bare Ru(0001), RuO4 adsorbed on a full inhibitor layer of 1,3-dimethylimidazol-2-ylidene (bound by IMe → C5H7N2* + ½ H2; 3.8 per nm²), less one molecule per cell,, 1.57 nm² cell / transition-state theory on optB88-vdW//r2SCAN+rVV10 (remark: not checked against measurements; with estimated vibrations) / Arrhenius desorption activation energy of the intact molecule at 250 °C 4.31 eV / log10 of the molecular desorption rate constant in s⁻¹ at 150 °C -33.6 / log10 of the molecular desorption rate constant in s⁻¹ at 250 °C -23.8 / log10 of the molecular desorption rate constant in s⁻¹ at 350 °C -17.1
loss of one O atom from adsorbed CO2 to the surface, forming CO* and O*, on Si-terminated MoSi2(112) in the tetragonal phase / RPBE//rev-vdW-DF2 (remark: not checked against measurements) / reaction energy relative to isolated adsorbed species, without coadsorbate interactions 0.04 eV
SnO2 (P42/mnm) with a substitutional fluorine concentration of 1.7×10²¹ cm⁻³ (3.12% of the oxygen positions), periodic array of neutral dopants, at the undoped r2SCAN lattice, no spin-orbit coupling / HSE06 on r2SCAN geometries (remark: not checked against measurements) / Fermi energy referenced to the CBM (RBA, dopant-free host, same electron density) 1.620 eV / density of states at the Fermi energy for a rigid-band model of the pristine host with equal electron density 2.1e+21 per eV per cm³
α-cristobalite SiO2(101) with 4.9 single silanols per nm², C atom (in C6H19N3Sb; bonded to 3 H and N; C-N 1.48 Å; one of 2 alike) of reacted Sb(NMe2)3 (turned into C6H19N3Sb (with H from the slab, on O)), coverage 0.61 per nm² / HSE06 ΔSCF on r2SCAN+rVV10 geometries (remark: not checked against measurements; other products may be lower; less sure, as electrons probably drifted into a level that the hole pulls down) / core-level C 1s binding-energy shift (relative to C bonded to 3 H and N in gaseous Sb(NMe2)3) 0.76 eV
bare α-Al2O3(0001), F atom (bonded to W; one of 4 alike) of intact adsorbed WF6, coverage 0.73 per nm² / HSE06 ΔSCF on r2SCAN+rVV10 geometries (remark: not checked against measurements; partly dissociated, with a bond stretched by over 18%; at best metastable, as a reacted form is lower; a bond of the surface opens; less sure, as electrons probably drifted into a level that the hole pulls down) / F 1s binding energy shift relative to F bonded to W in gas-phase WF6 -2.77 eV
silicon (Si), complex of a carbon substitutional and a copper interstitial, net spin 0 μB at charge +1 and 1 μB at charge 0 / r2SCAN (remark: one charge is never the lowest (negative U); the pair isn't bound at some charges) / configuration-coordinate difference ΔQ between the q = +1 and q = 0 equilibrium geometries 0.44 amu^½ Å / ΔR_max between charge states +1 and 0 0.03 Å
Σ3 (771)/(113)[1-10] asymmetric tilt grain boundary in fcc Ag / PBEsol (remark: not checked against measurements) / W_sep (work of separation) 2.08 J/m2
aqueous [Y(OH)4(H2O)2]⁻, distorted octahedral, singlet / ωB97M-V/SMD//B3LYP-D4 with no outer waters / WBI_min(Y–OH) 0.51 / WBI_max(Y–OH) 0.70 / Y–O(water) Wiberg bond order 0.20
dissociation of SiH3OC(CH3)(CHC(CH3)(O))* into SiH2OC(CH3)(CHC(CH3)(O))* and H* on Si-terminated PtSi(011) (lattice parameters b < a < c) / r2SCAN+rVV10//rev-vdW-DF2 (remark: not checked against measurements; a lower, chelated state may have been missed) / reaction energy relative to isolated adsorbed species, without coadsorbate interactions -1.05 eV
anatase TiO2 (I41/amd), interstitial Ag / r2SCAN with HSE06 band edges (remark: a lower state may be missing; such peaks were too low in GaN) / photoluminescence peak energy for radiative recombination of a conduction-band electron with the defect in charge state +3 0.93 eV
bare Cu(111) versus amorphous Si3N4 with 4.3 NH2 and 4.3 NH per nm², initial uptake of pentakis(dimethylamido)tantalum with no inhibitor, precursor at 10 Pa / transition-state theory on rev-vdW-DF2//r2SCAN+rVV10 (no better than guessing on published processes) (remark: this method missed its lab check on sticking probabilities; first steps on ideal surfaces, not a film's selectivity; one patch of a glass that a learned potential made; the slab has a lower form; this approach missed its lab check on selectivity; uptake on Cu(111) may be too high) / decadic logarithm of the uptake rate ratio r(Cu(111))/r(Si3N4) at 150 °C 4.1 / decadic logarithm of the uptake rate ratio r(Cu(111))/r(Si3N4) at 250 °C 3.7 / decadic logarithm of the uptake rate ratio r(Cu(111))/r(Si3N4) at 350 °C 3.4
α-PbO2-structured TiO2 with 1 Ba replacing Ti and 1 vacant O site for every 12 formula units, lowest arrangement found, stress-free / LDA (remark: the same calculation in r2SCAN+rVV10 missed its lab check; the rutile cell is probably only metastable; the rutile cell is partly reconstructed; the rutile cell can't hold a distortion that may lower it; the α-PbO2-type cell is probably only metastable; the α-PbO2-type cell is partly reconstructed; these methods wrongly put other TiO2 phases below rutile; the α-PbO2-type cell's phonons weren't tested) / energy relative to rutile -101.8 meV per formula unit
perovskite compound KTaO3, (001) film at -2% biaxial strain, space group P4mm, pseudocubic axes a ≤ b / r2SCAN+rVV10 (remark: not checked against measurements; the cell is polar, so this may be a frozen ferroelectric's response; the soft mode is very sensitive to the pseudopotentials) / ionic polarization P_ion (nominal charges) 18.1 μC cm⁻²
interfacial O at coincident Rh(111)/TiN(001), one solute atom per 1.00 nm², matched at 16:11 surface cells, rotated by 4.3°, TiN strained by 2.4% and -0.8% / r2SCAN (remark: not checked against measurements; an idealized interface, with no sites tried inside the TiN; the host has moments that may be an artifact) / interstitial-solute segregation energy to the TiN fracture surface from bulk rhodium (negative for favorable segregation) -4.16 eV
third transition state in the aqueous cleavage of the Si-C bond of Si(OH)3-C≡CH (a cluster model of a low-k film, as made or after a plasma) by HF2⁻, 3 further explicit waters, etchant at 1 mol/L, associative path; at this point: 2 H transfers / B3LYP-D4/C-PCM / Si–C distance to the leaving group 3.733 Å / imaginary frequency (absolute value) 239 cm^-1
2H-tungsten disulfide, erbium substituting for tungsten / r2SCAN+rVV10 with HSE06 band edges (remark: this method missed its lab check) / q_max (stable charge states) 0.00 e
surface reaction SiHI_ads → SiH_ads + I_ads on single-crystal Mo(321) / harmonic transition-state theory on rev-vdW-DF2 (remark: this method missed its lab check on barriers; the saddle is mainly another motion than the bond's breaking) / log10 of the rate constant of the forward reaction in s⁻¹ at 200 °C 10.9 / log10 of the rate constant of the forward reaction in s⁻¹ at 300 °C 11.1 / log10 of the rate constant of the forward reaction in s⁻¹ at 400 °C 11.3 / log10 kb (s⁻¹ per site, unit coverages) at 300 °C -6.7
clean Si(001)-2×1, reaction Ge2H6(g) → Ge2H5* + H* (dissociative adsorption) at neighbouring atoms of two dimers in one row (bare Ge and bare Ge), 2.36 nm² cell / RPBE//r2SCAN+rVV10 (remark: r2SCAN+rVV10 missed its lab check on barriers) / barrier height referenced to the adsorbed state 0.49 eV / ETS relative to separated reactants 0.46 eV / ΔE‡_rev 1.37 eV
amorphous GaZnO_x (Ga/Zn = 5/1), O atom (neighbours Ga at 1.86 Å (which has 4 O), Ga at 1.88 Å (4 O), Zn at 1.97 Å (4 O); H at 2.27 Å; 2.27 Å from the defect) at interstitial H (charge 0; as H on metal; nearest metals Zn at 1.8 Å, Zn at 2.3 Å, Ga at 2.5 Å, Ga at 2.9 Å and Ga at 3.1 Å) / r2SCAN (remark: a learned potential made the glass; this form is never the stable one in HSE06) / atomic s spin population ρs in the PAW sphere 0.006 electrons / l = 1 projected spin population in the atom's PAW augmentation sphere 0.097 electrons
reaction CHC* → CH* + C* on Si-terminated C54-TiSi2(111) / r2SCAN+rVV10//rev-vdW-DF2 (remark: the same calculation in rev-vdW-DF2 missed its lab check; the surface itself rearranges) / barrier height from the adsorbed reactant to the transition state 0.85 eV
the gas-phase ion-pair formation e⁻ + CF2Br2 → CF2Br⁺ + Br⁻ + e⁻ / ωB97M-V//ωB97X-D3(BJ) (remark: not checked against measurements) / Eth (thermochemical, 0 K) 7.74 eV
Ta2NiSe5 (Cmcm), r2SCAN structure, axes a < b < c / LAK + Boltzmann transport with a constant relaxation time (remark: the same calculation in r2SCAN missed its lab check on Hall coefficients for a constant mean free path; without dispersion, so weakly bound layers or chains may lie too far apart; the mean Hall coefficient's sign depends on the scattering that is assumed; so anisotropic that a polycrystal's value can lie far from the mean) / ordinary Hall effect (OHE) coefficient in a weak a-axis magnetic field at 295 K (negative for electrons) -18.8 ×10⁻¹⁰ m³/C / ordinary low-field Hall coefficient RH for B ∥ b at 295 K (negative for electrons) 126 ×10⁻¹⁰ m³/C / RH (ordinary, B → 0, B ∥ c, T = 295 K, negative if electron-like) -72.8 ×10⁻¹⁰ m³/C / direction-averaged initial slope dρ_H/dB of the ordinary Hall resistivity at 295 K (negative if electron-like) 11.3 ×10⁻¹⁰ m³/C
4H-SiC (P63mc), N on C's site next to interstitial F, in its lowest form at each charge / HSE06 (remark: not checked against measurements) / formation energy change ΔE_form of the defect in charge state 0 for a -1.5% hydrostatic change in cell volume 127 meV / formation energy change ΔE_form of the defect in charge state 0 for a +1.5% hydrostatic change in cell volume -122 meV / formation energy at -2% (001) biaxial strain relative to the unstrained crystal, q = 0 311 meV / formation energy at +2% (001) biaxial strain relative to the unstrained crystal, q = 0 -314 meV / E_form(ε = -1%) − E_form(ε = 0), uniaxial σ ∥ [100], q = 0, lowest-energy orientation 58 meV / E_form(ε = +1%) − E_form(ε = 0), uniaxial σ ∥ [100], q = 0, lowest-energy orientation -67 meV
hydrogenated amorphous silicon carbide (SiC:H) with 42% H (modelled as Si40C44H60), one HF molecule, at one cell's lowest site, centred 2.22 Å from the nearest atom of the undisturbed glass, closest contact H to H 1.45 Å, at rest / r2SCAN+rVV10 (remark: the glass is a bond-switching model) / rigid-host harmonic ω_max of the guest 3450 cm^-1 / harmonic vibrational frequency of the guest's 2nd highest mode with the glass atoms frozen 610 cm^-1 / 3rd highest guest harmonic frequency in the frozen-host approximation 540 cm^-1 / ω_harm of the guest (4th highest mode, fixed host) 200 cm^-1 / ω_harm of the guest (5th highest mode, fixed host) 140 cm^-1 / ω_harm of the guest (6th highest mode, fixed host) 90 cm^-1
the fcc Cu(111) / 4 atomic planes of fcc Rh(111) / fcc Cu(111) junction, listed from the bottom up, strained by up to 3.9%, close-packed rows parallel, the two leads aligned / PBEsol (remark: the same calculation in r2SCAN missed its lab check; an idealized interface) / adhesion energy between the rhodium layer and the upper copper 3.87 J/m2
arsenic–hafnium neutral-atom pair in isolation, lowest electronic state found, relative to the separate atoms / scalar-relativistic PBE0 (remark: not checked against measurements) / interatomic potential at 0.8 Å 477.7 eV / interatomic potential at 0.9 Å 292.6 eV
IGZO (InGaZnO4) (P2/m, monoclinic), complex of nitrogen substituting for oxygen and a missing oxygen atom, with its cations ordered, on the O site with 2 Ga + 2 Zn neighbours at a mean 1.99 Å and the O site with 2 Ga + 2 Zn neighbours at a mean 2.03 Å, net spin 1 μB at charge 0 and 0 μB at charge -1 / HSE06 + one-dimensional multiphonon theory (remark: one charge is never the lowest (negative U); from an extrapolated curve; other routes probably dominate; such values missed their lab check badly, and real capture can be far faster) / direct multiphonon hole capture cross-section at 300 K, charge state -1 1e-22 cm² / direct multiphonon hole capture cross-section at 150 K, charge state -1 3.3e-24 cm² / direct multiphonon hole capture cross-section at 450 K, charge state -1 2.3e-21 cm² / direct multiphonon rate coefficient for hole capture at T = 300 K into the defect with initial charge q = -1 8.2e-16 cm³/s / local Arrhenius activation energy of the cross-section for capturing a hole at charge -1, near 300 K 0.18 eV
amorphous HfSiO4, one triplet O2 molecule, at one cell's lowest site, centred 3.04 Å from the nearest atom of the undisturbed glass, closest contact O to O 2.94 Å / rev-vdW-DF2 on r2SCAN+rVV10 geometries (remark: not checked against measurements; a learned potential made the glass; the search can miss sites where the gas takes an electron or reacts) / solution energy E_sol (gas-phase reference, negative = bound) -0.27 eV
bare Rh(111) slab, Zn atom (in C2H5Zn; bonded to C, and to 3 Rh of the surface) of the adsorbed product of the step ZnEt2 → ZnEt* + Et*, coverage 1.01 per nm² / RPBE ΔSCF on r2SCAN+rVV10 geometries (remark: not checked against measurements; the product may have lower forms) / core-level Zn 2p3/2 binding-energy shift (relative to Zn bonded to 2 C in gaseous ZnEt2, after adding the adsorbate-free surface's work function) -2.52 eV
beryllium–yttrium neutral-atom pair in isolation, lowest electronic state found, relative to the separate atoms / scalar-relativistic r2SCAN (remark: not checked against measurements) / interatomic potential at 2.4 Å -0.789 eV
OH/NH-covered β-Si3N4(0001), with 6.0 OH nm⁻² and 6.0 NH nm⁻², reaction O-H* + Ru(EtCp)2 → O-Ru(EtCp)* + EtCpH (Ru(EtCp)2 = bis(ethylcyclopentadienyl)ruthenium) at a full inhibitor layer of (dimethylamino)trimethylsilane (bound by SiMe3(NMe2) + H* → SiC3H9* + C2H7N; 2.0 per nm²), 1.50 nm² cell, gas at 10 Pa / transition-state theory on HSE06-D3(BJ)//r2SCAN+rVV10 (remark: not checked against measurements; an unconfirmed saddle; the slab has a lower form; with estimated vibrations) / Arrhenius activation energy at 250 °C, relative to the adsorbed state 3.68 eV / base-10 logarithm of the unimolecular rate constant from the adsorbed state in s⁻¹ at 250 °C -22.3 / log10 of the rate constant of the reverse reaction in s⁻¹ at 250 °C 10.6 / lg of the reactive collision probability at the surface at 250 °C -34.9
amorphous GaZnO_x (Ga/Zn = 1/1), Ga atom (bonded to 4 O; 3.56 Å from the defect) at interstitial H (charge -1; as H on metal; nearest metals Ga at 1.6 Å, Ga at 2.2 Å, Ga at 3.0 Å, Zn at 3.1 Å and Zn at 3.3 Å) / LAK on r2SCAN geometries (remark: such values missed their lab check; a learned potential made the glass; usually not the lowest form at this charge) / C_Q(⁷¹Ga) 12.7 MHz